DFT results

With HISS + transition-state theory with a kT/h prefactor, we obtain for a Ge DB with three Ge back bonds near the nitrided-GeO$_2$/Ge(001) interface (0.9 Å into the Ge from interface 1, total charge 0, reaction: Ge• + H2 → Ge-H + H) (remark: one path at one site in one model; the released atom ends up bonded, not free; not checked against measurements) a lg(k$_f$/s⁻¹), ZPE-corrected, at 125 °C of -0.1 and a lg(k$_f$/s⁻¹), ZPE-corrected, at 400 °C of 5.5.

With r²SCAN + transition-state theory with a kT/h prefactor, we obtain for missing O atom near the interface of amorphous SiO$_2$ with amorphous InGaZnO$_4$ (6.3 Å into the amorphous InGaZnO4 from interface 2, total charge +1, reaction: H in the O vacancy → the vacancy + H on a nearby anion) (remark: one path at one site in one model; not checked against measurements) a lg(k$_f$/s⁻¹), ZPE-corrected, at 125 °C of -3.9, a lg(k$_f$/s⁻¹), ZPE-corrected, at 400 °C of 3.2, a log10(k$_{rev}$/s⁻¹) with zero-point energy correction at 125 °C of 6.1 and a log10(k$_{rev}$/s⁻¹) with zero-point energy correction at 400 °C of 9.1.